First-principles data

formula & space group & theory & frequency of the lowest Γ-point optical mode (negative values denote imaginary frequencies) [cm-1] \\
\hline
In4GaN4Sb & No. 160 & SevenNet-l3i5 (machine-learned potential) & 17.44 \\
Cs2ZrBr5I & No. 107 & DFT-PBEsol & 20.93 \\